r2SCAN+rVV10 predicts that Fm-3m Co2MnSi(110) on Pm-3m ErMg(110), fit 3 has a work of separation per unit area of 3.25 J m⁻², a shortest nearest-neighbour distance across the interface of 2.62 Å and a contact potential difference Φ(Co2MnSi) − Φ(ErMg) of 0.958 eV.
an estimate of the branch point (r2SCAN+rVV10) predicts that MgGeAs2 (magnesium germanium arsenide) (I-42d) has an EBP − E_VBM of 0.35 eV.
r2SCAN predicts that a film of Ti on AlAs(110) has an interface energy per unit area of -0.193 J m⁻².
r2SCAN+rVV10 with HSE06 band edges predicts that cubic AgBr(111)/trigonal HfS2(0001) has a valence band offset Ev(AgBr) − Ev(HfS2) of 1.09 eV and a conduction band offset Ec(AgBr) − Ec(HfS2) of 1.19 eV.
r2SCAN+rVV10 predicts that hexagonal Ta5N6(0001)/orthorhombic W2C(010), fit 2 has a work of separation per unit area of 3.11 J m⁻² and a shortest nearest-neighbour distance across the interface of 2.14 Å.
HSE06 predicts that MgZnS2 (P-4m2) has an electron Fermi-surface complexity factor calculated with the HSE06 hybrid functional of 1, a HSE06 conduction-band effective mass in the light-mass direction of 0.24 m_e, a largest principal electron effective mass (HSE06) of 0.25 m_e, a minimum vertical separation between the two lowest conduction bands near the CBM (HSE06) of 0.70 eV, an assured Fermi surface complexity factor for electrons from HSE06 of 1 and an assured HSE06 electron DOS effective mass of 0.23 m_e.
r2SCAN+rVV10 gives cubic GaAs(110)/hexagonal K3P(10-10) a work of separation per unit area of 0.360 J m⁻², a shortest nearest-neighbour distance across the interface of 3.24 Å and a dipole potential step across the interface of 1.91 eV.
r2SCAN+rVV10 with HSE06 band edges predicts that cubic ZrOS(100)/cubic BaSnO3(100), fit 2 has a valence band offset Ev(ZrOS) − Ev(BaSnO3) of 1.73 eV and a conduction band offset Ec(ZrOS) − Ec(BaSnO3) of 2.63 eV.
r2SCAN+rVV10 with HSE06 band edges gives tetragonal AlInP2(100) [zincblende (110)]/cubic PoO2(110) a valence band offset Ev(AlInP2) − Ev(PoO2) of 2.20 eV.
r2SCAN+rVV10 predicts that cubic BAs(110)/orthorhombic SrCaSn(100) has a work of separation per unit area of 0.848 J m⁻², a shortest nearest-neighbour distance across the interface of 2.69 Å and a dipole potential step across the interface of 2.41 eV.
r2SCAN+rVV10 gives B2 ErMg(100)/hexagonal WC(10-11) a work of separation per unit area of 4.02 J m⁻², a shortest nearest-neighbour distance across the interface of 2.43 Å and a contact potential difference Φ(ErMg) − Φ(WC) of -1.11 eV.
r2SCAN+rVV10 gives rhombohedral Pt2Te3(0001)/cubic Lu2O3(110) a shortest nearest-neighbour distance across the interface of 3.00 Å and a dipole potential step across the interface of 0.402 eV.